{"compound": "Σ3 (111)/(111)[1-10] symmetric tilt GB of fcc Al", "method": "RPBE", "remark": "the same calculation in r2SCAN missed its lab check; sensitive to the k-points", "grain-boundary energy, γGB [J m⁻²]": 0.054}
{"compound": "the Σ13 (431)[-111] symmetric tilt grain boundary in CsCl-type NiAl", "method": "r²SCAN", "remark": "not checked against measurements", "grain-boundary energy γGB [J m⁻²]": 1.214, "excess volume per unit area [Å]": 0.24}
{"compound": "asymmetric 61.9° grain boundary (1 -5 5)/(-7 -1 1) (Σ17) in bcc Mo", "method": "GGA-PBEsol", "remark": "not checked against measurements", "grain-boundary energy γGB [J m⁻²]": 1.94}
{"compound": "CSL Σ3 asymmetric tilt grain boundary (55-7)/(-1-13), common axis [1-10], in fcc rhodium", "method": "RPBE", "remark": "the same calculation in r2SCAN missed its lab check", "grain-boundary energy, γGB [J m⁻²]": 1.116}
{"compound": "fcc Cu [110]-tilt asymmetric GB (-6 6 5)/(-7 7 1) (24.7°)", "method": "GGA-PBEsol", "remark": "not checked against measurements; a lower structure may exist; may depend on the cell's size", "grain-boundary energy γGB [J m⁻²]": 0.91}
{"compound": "Σ17 (410)[001] symmetric tilt grain boundary in rutile TiO2", "method": "GGA-PBEsol", "remark": "not checked against measurements; may depend on the cell's size", "grain-boundary energy, γGB [J m⁻²]": 1.057}
{"compound": "the Σ49 (9-14)[11-2] symmetric tilt grain boundary in fcc Ir", "method": "GGA-PBEsol", "remark": "the same calculation in r2SCAN missed its lab check", "grain-boundary energy, γGB [J m⁻²]": 2.100}
{"compound": "90.0° [110] (-1 1 0)/(0 0 -1) asymmetric tilt grain boundary in CsCl-type RuAl", "method": "GGA-PBEsol", "remark": "not checked against measurements", "grain-boundary energy γGB [J m⁻²]": 1.57}
{"compound": "Σ59 (553)[1-10] symmetric tilt grain boundary in rock-salt TiC", "method": "r²SCAN", "remark": "not checked against measurements", "grain-boundary energy, γGB [J m⁻²]": 2.516, "excess volume per unit area [Å]": 0.42}
{"compound": "Σ51 (117)[1-10] symmetric tilt grain boundary in CsCl-type IrAl", "method": "GGA-PBEsol", "remark": "not checked against measurements", "grain-boundary energy, γGB [J m⁻²]": 1.277}
{"compound": "Σ25 (430)[001] symmetric tilt grain boundary in bcc W", "method": "r²SCAN", "remark": "this method missed its lab check", "grain-boundary energy γGB [J m⁻²]": 2.173, "excess volume per unit area [Å]": 0.19}
{"compound": "Σ9 (771)/(-5-57)[1-10] asymmetric tilt grain boundary in diamond-cubic C", "method": "r²SCAN", "remark": "not checked against measurements; a lower structure may exist", "grain-boundary energy, γGB [J m⁻²]": 2.904, "excess volume per unit area [Å]": 0.14}